Calculated properties

According to DFT (PBE), ordered Ni<sub>2</sub>Ge<sub>1.5</sub>Si<sub>1.5</sub> [#187] has a ΔH<sub>f</sub> of -0.3 eV atom⁻¹. At the r2SCAN meta-GGA level, YLaAl2O6 [P21/c] shows a mean distance between the lanthanum site and the 4 closest atoms of 2.378 Å. At the PBE+D3(BJ) level, AlB<sub>3</sub>N<sub>3</sub>P [#8] ([001] axis strained uniaxially by -1.5%) shows an electronic density of states near the Fermi level (within about 0.4 eV) of 0.111 states/eV per atom. According to DFT (PBEsol), SnWO<sub>5</sub> [#26] has a computed band gap of 2.0 eV. When SnS (orthorhombic, Pnma) is measured, the band gap is 1.08 eV. According to DFT (PBEsol), rock-salt stannous sulfide [#225] (remark: doubtful: the gap is so narrow that the bands may be crossed or inverted) has a computed band gap of 0.1 eV. At the DFT (PBE) level, HfZrPtP [#11] shows a mean distance between the platinum site and the 2 closest atoms of 2.529 Å. According to r2SCAN+SOC, ScB<sub>3</sub>N<sub>4</sub> [#44] (3 GPa) has an electronic density of states near the Fermi level (within about 0.2 eV) of 0.075 states/eV per atom. At the MACE-MPA-0 (machine-learned potential) level, FeZn<sub>3</sub>Ni<sub>3</sub>Ge [#99] shows a Voigt–Reuss–Hill shear modulus of 42.15 GPa, an E<sub>VRH</sub> of 113.4 GPa, an elastic modulus C<sub>11</sub> of 158.6 GPa, an elastic modulus C<sub>12</sub> of 115.4 GPa, an elastic modulus C<sub>13</sub> of 101.2 GPa and an elastic modulus C<sub>33</sub> of 152.2 GPa. At the r2SCAN meta-GGA level, YScN<sub>2</sub> [#123] ([100] axis strained uniaxially by -4.5%) shows an E(ε) − E(0) of 31.17 meV atom⁻¹ and a uniaxial stress (tension positive) of -17.04 GPa. According to PBE+D4, Li2CdSiSe4 [I-4] has a bulk modulus B<sub>0</sub> of 38 GPa. According to DFT (PBE), GeSn3O8 [P-4m2] has a Voigt–Reuss–Hill shear modulus of 50.73 GPa, an E<sub>VRH</sub> of 136.1 GPa, a ν (Hill average) of 0.342, a longitudinal sound speed in the polycrystalline material of 6.055 km s⁻¹ and an isotropic aggregate V<sub>S</sub> of 2.969 km s⁻¹. According to PET-MAD-S 1.6 (machine-learned potential), In<sub>4</sub>Ga<sub>3</sub>AlN<sub>8</sub> [#81] has an elastic modulus C<sub>44</sub> of 114.3 GPa, a ν (Hill average) of 0.290, an empirical Vickers hardness estimate of 12.08 GPa, a longitudinal sound speed in the polycrystalline material of 6.530 km s⁻¹, an isotropic aggregate V<sub>S</sub> of 3.550 km s⁻¹ and a θ<sub>D</sub> from the mean sound velocity of 498.8 K. In the lab, SiC (α (hexagonal), P63mc) shows a band gap of 3.0 eV. According to RPBE, carborundum [#156] has a computed band gap of 1.8 eV. According to HSE06@PBE, Cd2InGaO5 [P63/mmc] has a computed smallest direct gap of 1.636 eV. At the SevenNet-0 (machine-learned potential) level, AuSn<sub>2</sub>Sb<sub>2</sub> [#41] shows a V/N of 27 Å^3/atom. At the r2SCAN meta-GGA level, WMo2N3 [Cmc21] (at 7.5 GPa) shows a longest N–X distance (X = first-shell neighbor) of 2.183 Å and a volume change of -1.905 %.